We ran BEEF-vdW on Mo₂Al₂C (P6₃/mmc, hexagonal) and found that its cell volume per atom is 14.7 Å^3/atom. We ran SevenNet-0+D3(BJ) (machine-learned potential) on RbScSbH (P3m1) and found that its cell volume per atom is 29.7 Å^3/atom. When ZrIrPtZn (I4̄m2, tetragonal) is calculated with HSE12s+SOC, the cell volume per atom is 15.8 Å^3/atom. We ran r2SCAN+D3(BJ)-ATM on ordered Mg₀.₇₅Zn₀.₂₅S (P4̄3m, cubic) and found that its cell volume per atom is 21.6 Å^3/atom. We ran DFT-r2SCAN on ordered Cd₀.₅Hg₀.₂₅Zn₀.₂₅Se (I4̄, tetragonal) and found that its cell volume per atom is 27.3 Å^3/atom. When MgAl₂SiO₆ (R3̄, rhombohedral) is calculated with MACE-MPA-0 (machine-learned potential), the cell volume per atom is 9.2 Å^3/atom. We ran DFT-PBEsol on MgCd₂WN₄ (I4̄2m, tetragonal) and found that its cell volume per atom is 14.4 Å^3/atom. When ordered Zr₂Se₀.₇₅S₀.₂₅ (Imm2, orthorhombic) is calculated with DFT-r2SCAN, the cell volume per atom is 21.6 Å^3/atom. When InGaSb2 (P3m1) is calculated with AM05, the cell volume per atom is 31.8 Å^3/atom. We ran DFT-r2SCAN on Sn₅Te (C2/m, monoclinic) and found that its cell volume per atom is 27.6 Å^3/atom. When MgSc₂Te₄ (R3̄m, rhombohedral) is calculated with rVV10, the cell volume per atom is 29.7 Å^3/atom. We ran DFT-r2SCAN on TaNb₅ (Cmmm, orthorhombic) and found that its cell volume per atom is 18.0 Å^3/atom. When Au₃InSnBi (R3, rhombohedral) is calculated with HISS+SOC, the cell volume per atom is 23.2 Å^3/atom. When TiNb₂Mo₃ (Cmm2, orthorhombic) is calculated with MACE-MPA-0 (machine-learned potential), the cell volume per atom is 16.8 Å^3/atom. We ran DFT-r2SCAN on Cs₂NaTaTe₂Se₂ (C2, monoclinic) and found that its cell volume per atom is 39.5 Å^3/atom. When SrCa₂As₂ (P3̄m1, trigonal) is calculated with mBEEF, the cell volume per atom is 31.2 Å^3/atom.